First-principles data

[HSE06 hybrid DFT] 2H-MoTe₂ [P6₃/mmc], Ru interstitial defect, with the pure elements as reservoirs (remark: a lower state may be missing; a hybrid suits this metal reservoir poorly; not checked against measurements): midgap formation energy = 1.61 eV, q minimizing the formation energy E_f(q) at EF = Eg/2 above the VBM = 0.00 e, E_f(q = +1, EF = E_VBM) = 1.24 eV, E_f(q = 0, EF = E_VBM) = 1.61 eV, E_f(q = -1, EF = E_VBM) = 2.42 eV, E_f(q = -2, EF = E_VBM) = 3.62 eV